DFT-HSE06 predicts that K on Zn's site in wurtzite ZnO in P63mc (charge 0, spin 1/2, about Cs symmetry, nucleus: Zn with 4 O at 1.93 to 2.04 Å, 2.04 Å from the atom with the most spin, mean of 2 alike) (remark: the isotropic part lacks core polarization) has an isotropic hyperfine coupling constant of ⁶⁷Zn of -15.9 MHz and an axial hyperfine parameter b(⁶⁷Zn) (where A∥ = a + 2b) of -1.06 MHz. DFT-HSE06 predicts that a complex of a Zn dopant on an Al site and a Zr dopant on an Al site in α-Al2O3 in No. 167 (charge +1, spin 1/2, about C1 symmetry, nucleus: Zn with 5 O at 1.88 to 2.23 Å, part of the defect, 2.41 Å from the atom with the most spin) (remark: the isotropic part lacks core polarization) has an isotropic hyperfine coupling constant of ⁶⁷Zn of -17.6 MHz and an axial hyperfine parameter b(⁶⁷Zn) (where A∥ = a + 2b) of 3.18 MHz.